Computed values

formula	space group	functional	calculated VBM–CBM gap [eV]
NiCuAl2	Cm, #8	PBE	0.0